Compound; Case; Theory; Length of the breaking Ru-O bond in the transition state [Å]; Transition-state imaginary-mode wavenumber with immobile slab atoms, sign dropped [cm-1]; q_Bader(ads) at the TS [e]; Zero-point vibrational energy correction to the forward reaction barrier [eV]
reaction RuO(tmm)* → Ru(tmm)* + O* on Ru(10-15); tmm: trimethylenemethane; rev-vdW-DF2; 2.85; 187; -1.13; -0.03